DFT-r2SCAN run on CsRbK4Te2H2 (space group #139) (remark: doubtful: the cell and its end members may not have kept one structure) finished: mixing enthalpy with respect to P4/mmm RbK2TeH and P4/mmm CsK2TeH = 0.051 meV atom⁻¹